According to BLYP, Ba3MnN3 (P63/m) has a density of states within about 0.4 eV of the Fermi energy of 0.479 states/eV per atom, a spin polarization near the Fermi level of 52.65 % and a largest atomic spin magnetic moment of 0.901 μ_B.